| crystal | space group | case | theory | average nearest-neighbor outward relaxation at the defect site [Å] | maximum host-atom displacement [Å] |
|---|---|---|---|---|---|
| CaHfO2F2 | R3m | neutral Hf monovacancy, 24-atom host supercell | DFT (LDA) | 0.153 | 0.507 |
| Ba2TiNbO6 | P4/mmm | neutral O monovacancy (next to 2 Nb), 30-atom host supercell | DFT-PBEsol | 0.039 | 0.047 |
| ZrTiSe4 | P2/m | neutral Se monovacancy (next to 2 Ti and 1 Zr), (100)-oriented, in-plane biaxial strain of +2.4%, supercell size 24 atoms | PBE+D3(BJ) | 0.381 | 0.397 |
| Li2SnWO6 | R3 | neutral W monovacancy, 40-atom host supercell | DFT-PBEsol | 0.219 | 0.381 |